Task: estimate the r2SCAN+D3(BJ) result for Ti2Zn (space group P63/mmc) (on the lattice of Ti2Al).
Answer: computed bandgap energy 0.0 eV

Task: estimate the DFT (LDA) result for MoWO5 (space group I4mm).
Answer: computed bandgap energy 0.0 eV

Q: What does DFT (LDA) give for InGa2P2As (space group I-4m2) (+3.6% biaxial strain in the (001) plane, other dimensions held) (remark: doubtful: the gap is so narrow that the bands may be crossed or inverted)?
A: The computed bandgap energy is 0.1 eV.

Task: estimate the DFT-PBEsol result for RuSn2 (space group I4/mcm) ((110) biaxial strain, ε = -2%).
Answer: computed bandgap energy 0.0 eV

Task: estimate the DFT-HSE06 result for Co3Al (space group Fm-3m).
Answer: computed bandgap energy 0.0 eV

Task: estimate the optB86b-vdW result for IrPt (space group P4/mmm).
Answer: computed bandgap energy 0.0 eV

Task: estimate the HSE12s result for Ti6Al2As (space group P-62m) (on the lattice of Ti6Ga2As).
Answer: computed bandgap energy 0.0 eV

Task: estimate the DFT-HSE06 result for WN (space group Pm-3m) ((001) biaxial strain, ε_∥ = +2%, ε_⊥ = 0).
Answer: computed bandgap energy 0.0 eV